ordered La5Ge1.5Si1.5 (space group No. 189)
functional: rev-vdW-DF2
calculated band gap: 0.0 eV

Sb2 Se2 Te1 (space group No. 166), +3% biaxial strain in the (0001) plane
functional: PBE+D3
remark: without LO-TO splitting
highest zone-center phonon frequency: 176 cm-1

Ba1 O6 Pb1 Zr2 (space group No. 107), +1% uniaxial strain along [100], other dimensions held
functional: MACE-MPA-0 (machine-learned potential)
energy relative to the unstrained cell: 1.108 meV/atom
uniaxial stress, positive in tension: 2.301 GPa

Pd1 Pt1 Si1 (space group No. 215)
functional: PET-OMat-S (machine-learned potential)
shear modulus (Hill average): 30.83 GPa
Young's modulus (Hill average): 87.25 GPa
highest zone-centre vibration of the computed cell: 353.4 cm⁻¹
energy relative to the F-43m order: 4.180 meV/atom
Poisson's ratio (Hill average): 0.415
longitudinal speed of sound in a polycrystal: 4.279 km/s